First-principles data

| compound | system | theory | remark | initial-state Ga 1s binding energy relative to the average for gallium in the defect-free film [eV] | Ga 1s binding energy shift without final-state effects, relative to the same atom in the absence of the defect [eV] |
|---|---|---|---|---|---|
| low-density amorphous structure of InGaZnO4 at 5.24 grams per cubic centimetre | Ga atom (bonded to 5 O; to 4 O without the defect; 2.56 Å from the defect) at an O vacancy (charge 0; the missing O was bonded to 2 Ga and 1 Zn; nearest metals Zn at 1.5 Å, Ga at 1.5 Å, Ga at 2.6 Å, In at 3.3 Å and In at 3.8 Å) | r²SCAN | not checked against measurements; a learned potential made the glass; includes a lasting rearrangement of the glass; with the core hole its sign may differ | -0.20 | -0.50 |